DFT results

Crystal	Space group	System	Method	Result
C6H8KN5O2	C2/c, no. 15	(1 0 -1)-oriented surface, top layer half a layer of K, then 2 H, from the bulk band edges	r²SCAN+rVV10	electron affinity χ 1.86 eV
O8 Pb1 Se2 U1	Pmc21, no. 26	hydrogen in an interstitial position (H_i), Δμ at the growth limit of lowest defect ΔHf	r²SCAN with HSE06 band edges	defect formation energy E^f for a mid-gap Fermi level 0.67 eV
La1 Sb3 Te6	P21/m, no. 11	tellurium interstitial (Te_i)	r²SCAN+rVV10 with HSE06 band edges	transition level (2+/0) above Ev 0.12 eV; transition level (2+/0) below Ec 0.71 eV
C12H13CdNO6S2	P21, no. 4	-	r²SCAN+rVV10	layer thickness z_max − z_min from atomic coordinates 14.58 angstrom; relaxation strain of the exfoliated layer 0.0 %; center-to-center distance between adjacent layers in the bulk 14.25 angstrom; shortest interlayer contact 2.79 angstrom